Simulation summary

With DFT-r2SCAN, we obtain for ZnSiSe (space group Pmn2_1) a formation energy of -0.47 eV/atom.
Calculations on PrAlO3 (space group I4/mcm) with DFT-r2SCAN yield a formation energy of -3.55 eV/atom.
With r2SCAN+rVV10, we obtain for Ga4SeS3 (space group P6_3/mmc) a formation energy of -0.75 eV/atom.
With DFT-r2SCAN, we obtain for Lu4Zr3O12 (space group P-1) a formation energy of -3.82 eV/atom.